ZnO, Pd replacing Zn by r²SCAN with HSE06 band edges -> free-to-bound emission linewidth at 300 K (hole capture in charge state 0) 0.47 eV
SrSc2Se4(101) slab (space group Pnma), Se-terminated, with ScSe, Se and Se beneath, from the bulk band edges by HSE06 -> conduction band minimum below the vacuum level 4.51 eV